When L12 Pt3Ag [#221] (uniaxial [110] strain of -0.5%) is calculated with PBEsol (remark: doubtful), the density of states within about 0.2 eV of the Fermi level is 0.914 states/eV per atom.

When Sc3S2 [R-3m] (-1.5% biaxial strain in the (10-10) plane) is calculated with MGGAC, the density of states within about 0.2 eV of the Fermi level is 0.745 states/eV per atom.